LDA run on ZnPdNi₃Co₃ in P4mm, -1.5% biaxial strain in the (110) plane finished: magnetization M = 0.8 μ_B/atom
RPBE run on Sb₂TaMoO₈ in I-4 finished: magnetization M = 0.1 μ_B/atom